{"compound": "(010) monoclinic LiSSb surface", "space_group": "P2_1/m", "system": "t_film = 19.6 Å", "method": "N12", "workfunction [eV]": 3.90}
{"compound": "ScPt2In", "system": "(110) film, about 7 Å thick, with Cd for the outermost In", "method": "optB86b-vdW", "remark": "doubtful", "workfunction [eV]": 4.64}
{"compound": "(001) cubic B12U surface", "space_group": "Fm-3m", "system": "t_film = 3.7 Å", "method": "rVV10", "workfunction [eV]": 5.04, "measured": "B12U (Fm-3m): work function = 2.89 eV (thermionic emission)"}
{"compound": "(11-20) trigonal BiO6Ru2 surface", "space_group": "P-31m", "system": "t_film = 7.8 Å", "method": "DFT-HSE06", "workfunction [eV]": 5.50}
{"compound": "CaMg4Ag2", "space_group": "P42/mnm", "system": "(001) surface, 6.8 Å film", "method": "DFT-HSE06", "remark": "doubtful: the k-mesh, or the interpolation on it, may be too coarse", "workfunction [eV]": 3.45}
{"compound": "MoAl", "space_group": "P4/nmm", "system": "(100) surface, 6.4 Å film", "method": "WC", "workfunction [eV]": 4.08}
{"compound": "(100) orthorhombic GeIr surface", "space_group": "Pnma", "system": "t_film = 8.3 Å", "method": "SOGGA", "workfunction [eV]": 4.81}
{"compound": "(100) tetragonal AlPd2Y2 surface", "space_group": "P4/mbm", "system": "t_film = 11.1 Å", "method": "r2SCAN+SOC", "workfunction [eV]": 3.08}